DFT results

## H transfer from adsorbed HCOOH to adsorbed acac, giving Hacac* + HCOO*, on Ir(211), Hacac: acetylacetone (enol), acac: acetylacetonate
rev-vdW-DF2 results
remark: the saddle is mainly another motion than the bond's breaking
stretched O-H bond length in the TS geometry (bond breaking): 1.62 angstrom
d(O–H) at the transition state for the incipient bond: 1.01 angstrom
abs(ν_imag) at the TS, rigid slab: 59 cm-1
transition-state net Bader charge of the adsorbate: -0.68 e
ZPE correction to the forward barrier: 0.01 eV

## LuPtGa [Pnma, #62], after r2SCAN structural relaxation, unit cell with b < a < c
PBEsol results
ballistic conductance per unit area across the (001) plane: 0.394 ×10¹⁵ S/m²
ballistic conductance per unit area across the (100) plane: 0.603 ×10¹⁵ S/m²
ballistic conductance per unit area across the (010) plane: 0.540 ×10¹⁵ S/m²
ballistic conductance per unit area across the (110) plane: 0.585 ×10¹⁵ S/m²
ballistic conductance per unit area across the (101) plane: 0.548 ×10¹⁵ S/m²
ballistic conductance per unit area across the (011) plane: 0.510 ×10¹⁵ S/m²